Computed values

According to DFT-r2SCAN, Ca2PtAu2 (space group C2/m) has a reflectance at a wavelength of 450 nm of 47 %, a reflectance at a wavelength of 550 nm of 46 %, a reflectance at a wavelength of 633 nm of 46 % and a reflectance at a wavelength of 650 nm of 46 %.
At the DFT-r2SCAN level, PdNiTe₃ (space group #36) shows a reflectance at a wavelength of 450 nm of 54 %, a reflectance at a wavelength of 550 nm of 59 %, a reflectance at a wavelength of 633 nm of 64 % and a reflectance at a wavelength of 650 nm of 64 %.
At the DFT-r2SCAN level, Cu₂ScGe₂ (space group #129) shows a reflectance at a wavelength of 450 nm of 57 %, a reflectance at a wavelength of 550 nm of 59 %, a reflectance at a wavelength of 633 nm of 63 % and a reflectance at a wavelength of 650 nm of 63 %.
At the DFT-r2SCAN level, Pd₂Nb₃ (space group #139) shows a reflectance at a wavelength of 450 nm of 56 %, a reflectance at a wavelength of 550 nm of 61 %, a reflectance at a wavelength of 633 nm of 65 % and a reflectance at a wavelength of 650 nm of 67 %.